Calculated properties

Compound & System & Functional & Remark & Critical defect density n$_{c}$ for a 10% loss of lattice thermal conductivity (LTC) at 300 K [per cm³] & Critical defect density n$_{c}$ for a 50% loss of lattice thermal conductivity (LTC) at 300 K [per cm³] \\
\hline
3C-carborundum & point defect Ti$_\text{Si}$, neutral & HSE06 (partly with r2SCAN force constants) + T-matrix and Boltzmann transport & the same calculation in r2SCAN missed its lab check; may not be converged in the phonon mesh; from a small supercell, whose images affect the defect strongly & 6.1e+18 & 1.3e+20 \\